Computed values

1. ScHfN₂ in R3̄m: DFT-r2SCAN theoretical band gap 0.00 eV
2. Sc₄Te₅ in C2/m: DFT-r2SCAN density ρ 5.40 g cm⁻³, energy relative to the most stable decomposition products 42 meV atom⁻¹, cohesive energy 4.45 eV per atom, D(EF) 0.53 per eV per atom
3. Ca7MgSc16Se32 in C2/m, no spin: HSEsol E_f -2.01 eV per atom
4. LiGe₃AsTe₅ in Cm: optB86b-vdW net magnetization 0.00 Bohr magnetons per atom
5. magnesium hafnate in R3c: r2SCAN+rVV10 net magnetization 0.00 Bohr magnetons per atom
6. SrLaO2(O2) in Cm: r2SCAN+rVV10 density ρ 4.94 g cm⁻³, energy relative to the most stable decomposition products 103 meV atom⁻¹, cohesive energy 5.51 eV per atom
7. Ga₂Si₂O₇ in C2/c: r2SCAN+rVV10 shear modulus 72 GPa, tensile modulus 183 GPa
8. Y3BiS6 in P21/m: the study of doping limits (r2SCAN, against HSE06's band edges) p-type doping limit above the VBM 0.30 eV, EC − EF at the n-type doping limit 0.38 eV
9. Y5Si4 in P21/c, neutral Y vacancy: DFT-r2SCAN change in net magnetic moment per vacancy 1.54 Bohr magnetons
10. CsSmS2 in R-3m: DFT-HSE06 (remark: 4f levels left out) theoretical band gap 2.99 eV
11. RbNbO(AsO₄)Cl in P4/nmm: r2SCAN+rVV10 density ρ 3.61 g cm⁻³, energy relative to the most stable decomposition products 26 meV atom⁻¹, cohesive energy 5.07 eV per atom
12. defect chalcopyrite cadmium gallium sulfide in I4̄, neutral V_{S} center, S-rich growth conditions: DFT-HSE06 E_f 2.79 eV
13. molybdenum dinitride in Fd3̄m: DFT-r2SCAN ion-clamped dielectric constant (r²SCAN) 14.37
14. Sb₁₆Se₂₁S₃ in P1̄: mBJ band gap calculated with the modified Becke–Johnson potential 1.30 eV
15. InSn2As in I-42d, (213) surface: r2SCAN+rVV10 E_surf 0.67 J/m2
16. LiLa2SbO6 in P21/c: DFT-r2SCAN elongation of the Wulff polyhedron 1.05, flatness of the equilibrium crystal habit 1.07, dominant facet family's share of the equilibrium crystal shape (ECS) area 47 %, weighted surface energy of the Wulff shape 1.042 J/m2, energy of formation for a particle 5 nanometres in size -2.753 eV per atom, sphericity (Wulff construction) 0.89
17. CsC8 in P6/mmm: DFT-r2SCAN E_f -0.08 eV per atom [experiment: CsC8 (phase not stated): formation enthalpy = -84.5 kJ/mol, or -0.0973 eV/atom (from graphite and excess metal)]
18. GdNi₂Sn in Fm3̄m: DFT-r2SCAN atomic volume 17.0 Å³ per atom
19. CsHg₂Br₅ in P2₁/m: r2SCAN+rVV10 bulk modulus K 16 GPa
20. palladium phosphide sulfide in Pbcn, (100) slab: r2SCAN+rVV10 electron affinity χ from a semilocal functional 4.62 eV, VBM depth below vacuum (semi-local functional) 5.62 eV
21. Ir2Si in Pnma, dilute Cr solute: DFT-PBEsol dilute heat of solution of Cr -0.06 eV, heat of solution of chromium at its solubility limit 0.86 eV, change in crystal volume on incorporating a single chromium impurity 0.0 Å3
22. Gd₃Ni₆Ga₂ in Im3̄m: DFT-r2SCAN bulk modulus K 108 GPa
23. AgIn2 in Fm-3m, (110) surface: DFT-r2SCAN E_vac − EF 4.22 eV
24. Dy₅Mo₂O₁₂ in C2/m: DFT-r2SCAN bulk modulus K 178 GPa
25. In₃AlSb₄ in P4̄3m: r2SCAN+rVV10 density ρ 5.37 g cm⁻³, energy relative to the most stable decomposition products 6 meV atom⁻¹, cohesive energy 3.06 eV per atom
26. Ni2SiO4 in Pnma: DFT-HSE06 theoretical minimum vertical gap between the valence and conduction bands 5.17 eV, density ρ 4.90 g cm⁻³, energy relative to the most stable decomposition products -11 meV atom⁻¹ [experiment: density = 4.923 g/cm³ (olivine, 298 K, X-ray)]
27. HoSc₂Fe₉ in R3̄m: DFT-r2SCAN E_f -0.09 eV per atom
28. Zn₂AuAlS₄ in I4̄2m: DFT-HSE06 theoretical minimum vertical gap between the valence and conduction bands 2.61 eV
29. BiScSe3 in P21/m: r2SCANh net magnetization 0.00 Bohr magnetons per atom
30. MnTa4C2S4 in P2/m, (001) surface: the study of adsorption in HSE06 (starting from r2SCAN+rVV10's structures) CO adsorption energy (HSE06) -0.84 eV
31. Ti2CN in R-3m, (10-14) surface: the study of adsorption in BEEF-vdW (on RPBE's structures) Bayesian error estimate σ for the adsorption energy of oxygen (BEEF-vdW) 0.12 eV
32. ErSi in Pnma: DFT-r2SCAN shear modulus 74 GPa, tensile modulus 178 GPa